α-cristobalite SiO2(101) surface with 4.9 single silanols/nm², etch step (*O)3SiBr + HCl(g) → (*O)2SiBrCl + *OH (HCl breaking the Si-O back bond), 1.63 nm² slab model by transition-state theory on rev-vdW-DF2//r2SCAN+rVV10 (remark: r2SCAN+rVV10 missed its lab check on barriers) => log10 k (k in s⁻¹, reaction from the adsorbed state, 25 °C) -18.4, log10 k (k in s⁻¹, reaction from the adsorbed state, 250 °C) -5.4, log10 k (k in s⁻¹, reaction from the adsorbed state, 600 °C) 1.5
β-Si3N4(0001) surface with 6.0 NH2 groups and 6.0 NH groups per nm², etch step (*N)SnF3 + HF(g) → *NH + SnF4(g) (HF breaking the last Sn-N back bond; once the site has reacted with 2 HF; Sn in place of the reacting Si atom; the site also has a dative bond to *NH; the site also has a dative bond to *NH2), 1.50 nm² slab model by transition-state theory on HSE06-D3(BJ)//r2SCAN+rVV10 with a ωB97M-V cluster correction (remark: r2SCAN+rVV10 missed its lab check on barriers; the products lie above the transition state) => log10 k (k in s⁻¹, reaction from the adsorbed state, 25 °C) -11.7, log10 k (k in s⁻¹, reaction from the adsorbed state, 250 °C) -1.2, log10 k (k in s⁻¹, reaction from the adsorbed state, 600 °C) 4.4